crystal	space group	case	functional	remark	electronic density of states near the Fermi level (within about 0.2 eV) [states/eV per atom]
BaAuZnIn(11-20) surface	R3m	slab thickness = 6.8 Å	LDA	doubtful	0.718
Zr4NbGa3(101) surface	I4/mcm	slab thickness = 11.7 Å	vdW-DF3-opt1	-	1.111